Computed values

| formula | symmetry | case | functional | atomic volume [Å^3/atom] |
|---|---|---|---|---|
| monoclinic ordered Sn₀.₅Ge₀.₅ | C2/m, #12 | (010) biaxial strain, ε = +4.5% | PBE | 24.0 |
| CuZr | Cm | - | MACE-MPA-0 (machine-learned potential) | 17.8 |
| hexagonal Zr₄GeAlC₂ | P-6m2, #187 | - | PBE | 17.0 |
| trigonal GeSi₂C₂Sn | P3m1, #156 | uniaxial strain ε = +0.8% along [11-20] | r²SCAN | 15.6 |